Within HSE06, Fr5ReO6 (C2/m) is found to have a theoretical least direct gap of 3.13 eV, a theoretical band gap with spin-orbit coupling of 3.09 eV and a theoretical least direct gap with spin-orbit coupling of 3.12 eV.
Within r²SCAN, In1 Mg1 Ni1 (Fddd) is found to have a reflectance (450 nm) of 53 %, a reflectance (550 nm) of 52 %, a reflectance (633 nm) of 56 % and a reflectance (650 nm) of 56 %.
Au2 Na2 Te4 U1 (C2/m) was studied in r2SCAN+rVV10 shifted to the HSE06 gap, where its refractive index at 589 nm (along b) equals 3.24, its refractive index at 589 nm (perpendicular to the bc plane) equals 3.31 and its refractive index at 589 nm (along c) equals 3.59.
Pd5 Se8 Te1 (Cm) was studied in r²SCAN, where its volume equals 22.0 Å³/atom.
Within r²SCAN, Ni3Cu3In2 (Pmmm) is found to have a resistivity times mean free path along worst axis of 16.4 ×10⁻¹⁶ Ω m².
Au1 C1 Co1 La2 (P4/mmm) was studied in r²SCAN, where its sizes of spin moments (with spin-orbit coupling, Co) equals 1.15 μB.
Within HSE06, Cu3 Fr1 O2 (P-3m1) is found to have a theoretical band gap of 2.70 eV.
Within r²SCAN, Y2ScSi2 (P4/mbm) is found to have a resistivity times mean free path along worst axis of 35.1 ×10⁻¹⁶ Ω m² and a spin polarisation of current of 19 %.
Within r²SCAN, Na4UO2(CO3)3 (P-3c1) is found to have a mean Bader basin volume (Na) of 8.9 Å³, a mean Bader basin volume (U) of 14.1 Å³, a mean Bader basin volume (C) of 3.3 Å³ and a mean Bader basin volume (O) of 16.4 Å³.
Al1 Rh2 Zr1 (Fm-3m) was studied in r²SCAN, where its states at the Fermi level equals 0.85 per eV per atom.
Pd1 Sr1 (Cmcm) was studied in r²SCAN, where its shear modulus equals 20.8 GPa, its Young's modulus equals 53.6 GPa, its Poisson ratio equals 0.29, its density equals 5.94 g/cm³, its hydrostatic bulk modulus equals 42.6 GPa and its universal anisotropy index equals 0.32.
Within r²SCAN, Fe3Ni2Pt2 (C2/m) is found to have a volume of 12.7 Å³/atom.
Within r2SCAN+rVV10 shifted to the HSE06 gap, Cr1 Ge1 Na1 Se3 (P2$_1$/m) is found to have a refractive index at long wavelengths of 3.03, an electronic permittivity of 9.17, a refractive index at 589 nm of 3.60, a birefringence at long wavelengths of 0.580, a birefringence at 589 nm of 0.907 and an onset of direct absorption at 1 per μm of 1.41 eV.
Within r2SCAN+rVV10, C$_{15}$H$_{14}$O$_6$ (P2$_1$) is found to have a mean Bader basin volume (C) of 8.1 Å³, a mean Bader basin volume (H) of 6.1 Å³ and a mean Bader basin volume (O) of 16.2 Å³.
Within r²SCAN, Co2AsTe (P-6m2) is found to have a colour CIELAB (L*) of 80, a colour CIELAB (a*) of -3, a colour CIELAB (b*) of 13 and a colour CIELAB (C*) of 13.
Within r²SCAN, As4 Ca1 Fe4 Rb1 (P4/mmm) is found to have an electrons per atom (filled shells, Rb 4p) of 6.0, a band centre from the Fermi level (filled shells, Rb 4p) of -11.93 eV, an electrons per atom (filled shells, Fe 3d) of 6.7, a band centre from the Fermi level (filled shells, Fe 3d) of -2.83 eV, an electrons per atom (filled shells, As 4s) of 1.7 and a band centre from the Fermi level (filled shells, As 4s) of -11.16 eV.
Within r²SCAN, Mg2Tl (P-62m) is found to have a resistivity times mean free path along worst axis of 21.9 ×10⁻¹⁶ Ω m².
Within r²SCAN, Gd2 Hf2 O7 (C2/m) is found to have an electron density of states mass of 0.55 m_e, an effective density of conduction states at 300 K of 1e+19 per cm³, a distance to the next conduction band of its spin of 0.52 eV, a hole mass of 2.2 m_e, a hole density of states mass of 3.1 m_e and an effective density of valence states at 300 K of 1.3e+20 per cm³.
Within r²SCAN, As1 Pd5 Zn1 (P4/mmm) is found to have an elastic constant (C11) of 221 GPa, an elastic constant (C12) of 136 GPa, an elastic constant (C13) of 137 GPa, an elastic constant (C33) of 217 GPa, an elastic constant (C44) of 69.2 GPa and an elastic constant (C66) of 74.4 GPa.
Cd1 Cl6 Cs3 K1 (R-3c) was studied in r2SCAN+rVV10, where its nearest neighbours (Cd–Cl) equals 2.66 Å, its nearest neighbours (K–Cl) equals 3.09 Å and its nearest neighbours (Cs–Cl) equals 3.45 Å.
Al1 Mg4 Pt2 Si1 (P-6m2) was studied in r²SCAN, where its resistivity times mean free path along worst axis equals 210 ×10⁻¹⁶ Ω m².
Co1 Pt9 Sn2 (P4/mmm) was studied in r²SCAN, where its states at Fermi level with spin-orbit coupling equals 0.56 per eV per atom.
Fe1 K1 Mg1 O8 P2 (P2$_1$/c) was studied in r2SCAN+U shifted to the HSE06 gap, where its refractive index at long wavelengths equals 1.66, its electronic permittivity equals 2.75, its refractive index at 589 nm equals 1.69, its birefringence at long wavelengths equals 0.043, its birefringence at 589 nm equals 0.054 and its Abbe number equals 29.
Br1 Hg2 Tl1 (Cmcm) was studied in r2SCAN+rVV10, where its volume equals 29.7 Å³/atom.
Within r2SCAN+rVV10, C$_{12}$H$_{16}$N$_2$O$_4$S (C2) is found to have a mean Bader charge (C) of 0.02 e, a mean Bader charge (H) of 0.24 e, a mean Bader charge (O) of -1.43 e, a mean Bader charge (N) of -1.22 e and a mean Bader charge (S) of 4.06 e.
Within r²SCAN, Ga2 Pd3 Sc1 (P6$_3$/mmc) is found to have a quadrupole coupling size (Ga) of 27.5 MHz and a highest NQR line (Ga) of 13.8 MHz.
Within r²SCAN, As2 La4 O3 S6 (Iba2) is found to have a gap slope with pressure of -23.9 meV/GPa, a theoretical gap slope with log volume of 1.09 eV, a theoretical least direct gap slope with log volume of 1.03 eV and a hydrostatic bulk modulus of 45.6 GPa.
Within HSE06, Eu3N2Cl (P63/mmc) is found to have a theoretical least direct gap of 0.41 eV.
Within r2SCAN+rVV10, Na2 Pb3 Se6 U1 (C2/m) is found to have a formation energy of -1.09 eV/atom.
Within r²SCAN, Mg4 Pt3 Sr2 (P-62m) is found to have a states at the Fermi level of 0.32 per eV per atom.
Within r²SCAN, In4 O12 Sn3 (P1) is found to have an elastic constant (C24) of -4.9 GPa, an elastic constant (C25) of -10.8 GPa, an elastic constant (C26) of 31.0 GPa, an elastic constant (C34) of 24.2 GPa, an elastic constant (C35) of 0.5 GPa and an elastic constant (C36) of -21.4 GPa.
Within r²SCAN, Cr1 O1 Se1 (C2/m) is found to have a bulk over shear modulus of 2.30, a longitudinal sound speed of 5.71 km/s, a transverse sound speed of 3.00 km/s, a mean sound speed of 3.35 km/s, a Debye temperature of 400 K and a minimum lattice thermal conductivity of 1.0 W/(m K).